Ta$_{3}$WCr$_{8}$ (space group P3m1); r2SCAN; nearest neighbours (Cr–Cr) 2.37 Å; nearest neighbours (Ta–Cr) 2.79 Å; nearest neighbours (W–Cr) 2.79 Å
RbInBr3 (space group P-3); r2SCAN+rVV10; bulk over shear modulus 2.35; longitudinal sound speed 2.40 km/s; transverse sound speed 1.25 km/s; mean sound speed 1.40 km/s; Debye temperature 127 K; minimum lattice thermal conductivity 0.25 W/(m K)
C10H26O6P2Sn (space group P-1); r2SCAN+rVV10; hole mass (at 25° from the normal to the bc plane) 2.0 m_e; hole mass (at 5° from [110]) 8.3 m_e
CrCoRuGa (space group F-43m); r2SCAN; plasma frequency 0.39 eV; rms Fermi velocity 1.25 ×10⁵ m/s; resistivity times mean free path 449 ×10⁻¹⁶ Ω m²
C$_{9}$H$_{14}$CuF$_{3}$O$_{3}$S (space group P-1); r2SCAN+rVV10; elastic constant (C45) 1.0 GPa; elastic constant (C46) 1.0 GPa; elastic constant (C56) 0.5 GPa
YNi$_{2}$GaSi (space group P4/nmm); r2SCAN; energy of formation -0.77 eV per atom
Nb2W3 (space group I4/mmm); r2SCAN; mean Bader basin volume (Nb) 14.2 Å³; mean Bader basin volume (W) 18.3 Å³
K$_{2}$MnSnI$_{6}$ (space group R-3); r2SCAN+U+rVV10; volume 40.3 Å³ per atom
YAg$_{2}$Au$_{4}$Al (space group R-3m); r2SCAN; states at the Fermi level per eV per atom of its element (Y 4d) 0.58; states at the Fermi level per eV per atom of its element (Ag 4d) 0.043; states at the Fermi level per eV per atom of its element (Au 5d) 0.055; states at the Fermi level per eV per atom of its element (Al 3p) 0.27
TiCoPdGa (space group F-43m); r2SCAN; electrons per atom (filled shells, Ga 4s) 1.2; band centre from the Fermi level (filled shells, Ga 4s) -7.59 eV; electrons per atom (filled shells, Ga 4p) 2.7; band centre from the Fermi level (filled shells, Ga 4p) -3.61 eV
C$_{4}$H$_{14}$CuK$_{2}$N$_{6}$O$_{8}$ (space group P2$_{1}$/c); r2SCAN+rVV10; mean Bader basin volume (K) 19.3 Å³; mean Bader basin volume (Cu) 11.6 Å³; mean Bader basin volume (C) 4.0 Å³; mean Bader basin volume (O) 18.0 Å³; mean Bader basin volume (N) 13.9 Å³; mean Bader basin volume (H) 2.6 Å³
Rb$_{2}$NaMnO$_{4}$ (space group P2$_{1}$/m); r2SCAN+U; mean Bader charge (Rb) 0.86 e; mean Bader charge (Na) 0.88 e; mean Bader charge (Mn) 1.93 e; mean Bader charge (O) -1.13 e
Zr9Ni2P4 (space group P4/mbm); r2SCAN; shear modulus 82.7 GPa; Young's modulus 209 GPa; Poisson ratio 0.26; density 6.59 g/cm³; hydrostatic bulk modulus 146 GPa; universal anisotropy index 0.25
LaSc$_{5}$Sb$_{6}$ (space group C2/m); r2SCAN+rVV10; mean Bader charge (La) 1.52 e; mean Bader charge (Sc) 1.59 e; mean Bader charge (Sb) -1.58 e
Na[B(OH)$_{3}$][B$_{3}$O$_{3}$F$_{2}$(OH)$_{2}$] (space group P-1); r2SCAN; electrons per atom (filled shells, F 2p) 5.6; band centre from the valence band top (filled shells, F 2p) -3.02 eV
AgCoTe$_{4}$ (space group C2/m); r2SCAN+rVV10; reflectance (450 nm) 55 %; reflectance (550 nm) 61 %; reflectance (633 nm) 59 %; reflectance (650 nm) 59 %